Calculated properties

formula & space group & system & functional & remark & result \\
\hline
cubic Li$_{2}$AgPb & F$\bar{4}$3m, #216 & relaxed using the r2SCAN functional & LAK + Boltzmann transport with a constant mean free path & the same calculation in r2SCAN missed its lab check & initial slope dρ_H/dB of the ordinary Hall resistivity at 295 K (negative if electron-like) 2.39 ×10⁻¹⁰ m³/C \\
Pt(MeCp)Me3 adsorbed on TiN(111), with a full layer of O in the places of the next N & - & coverage 1.08 per nm², intact & r2SCAN+rVV10 & an idealized termination; a bond of the surface opens & surface deformation energy 1.62 eV; adsorbate contribution to the deformation energy 0.24 eV; interaction energy of the deformed adsorbate and surface -2.53 eV; non-local van der Waals contribution to the adsorption energy -0.58 eV \\
zircon-type HfSiO$_{4}$ & - & vacancy-vacancy pair ($\mathrm{v_{O}}$–$\mathrm{v_{O}}$), charge -3, spin 1/2, about C1 symmetry, nucleus: Hf with 6 O at 2.19 to 2.68 Å and 1 Hf at 3.06 Å, with the most spin & DD-PBE0 on HSE06 geometries & hardly checked against measurements for such a metal; the orbital term is left out, and may be large; the isotropic part lacks core polarization & isotropic hyperfine coupling constant of ¹⁷⁷Hf -40.1 MHz; axial part (A∥ − A$_{iso}$)/2 of the ¹⁷⁷Hf hyperfine tensor -10.2 MHz \\
reaction Co(tmeda)Cl2* + Al(N(CH3)2)2* → Co(tmeda)Cl* + Al(N(CH3)2)2Cl* on Al/Co-terminated CoAl(110) & - & tmeda: tetramethylethylenediamine & harmonic transition-state theory on RPBE//rev-vdW-DF2 & may include the slab's own magnetism; close to its periodic image, so may depend on the cell's size; only an estimate, as no saddle converged & log10 k$_{fwd}$ (s⁻¹ per site, unit coverages) at 200 °C 0.4; log10 k$_{fwd}$ (s⁻¹ per site, unit coverages) at 300 °C 2.4; log10 k$_{fwd}$ (s⁻¹ per site, unit coverages) at 400 °C 3.8 \\
Al(CH$_{3}$)$_{3}$* dissociation into Al(CH$_{3}$)$_{2}$* and CH$_{3}$* on Cu(111) & - & - & harmonic transition-state theory on r2SCAN+rVV10//rev-vdW-DF2 & the same calculation in rev-vdW-DF2 missed its lab check on barriers; only an estimate, as no saddle converged & log10 of the forward rate constant in s⁻¹ at 200 °C 10.8; log10 of the forward rate constant in s⁻¹ at 300 °C 11.2; log10 of the forward rate constant in s⁻¹ at 400 °C 11.5; log10 of the reverse rate constant in s⁻¹ at 300 °C, per site at unit coverages 10.7; log10 of the reaction probability per gas-surface collision at 300 °C 0.0 \\
O at an interstitial site in amorphous In-Zn oxide (In:Zn = 2:1 at. ratio) & - & at a site where it rests at charge 0 as a peroxide ion, with O bonded to Zn at 2.02 Å, In at 2.31 Å, and O bonded to In at 2.12 Å, Zn at 2.15 Å, Zn at 2.16 Å & HISS & a learned potential made the glass; not checked against measurements, and a related check on crystals missed; a single hole may be bound too weakly; one site in one model; a lower form of another sort isn't counted & (0/-1) thermodynamic transition level below the conduction band edge 0.27 eV; (-1/-2) thermodynamic transition level below the conduction band edge 1.69 eV; acceptor ionization energy (0/-1) 2.48 eV; (-1/-2) thermodynamic transition level above the valence band edge 1.05 eV \\
ZrAu3 & Pmmn & with the a axis shorter than b & RPBE & not checked against measurements & G/A (ballistic) across (111) 0.507 ×10¹⁵ S/m²; orientation-averaged ballistic conductance per unit area 0.528 ×10¹⁵ S/m² \\
solid C3H6F5NOSi (SMILES C[N+]1(C)O[Si-]1(F)(F)C(F)(F)F) & - & molecular solid, orthorhombic Pnma, 4 formula units per unit cell & r2SCAN+rVV10//rev-vdW-DF2 & the same calculation in rev-vdW-DF2 missed its lab check on differences between like compounds; melting and decomposition are ignored; the molecule's bonding changes as it leaves the crystal & log10 of the -50 °C saturation vapor pressure in Pa -3.0; log10 of the 0 °C saturation vapor pressure in Pa 0.3; log10 of the 25 °C saturation vapor pressure in Pa 1.5; log10 of the 50 °C saturation vapor pressure in Pa 2.5; sublimation temperature at 1 Torr vapor pressure 314 K \\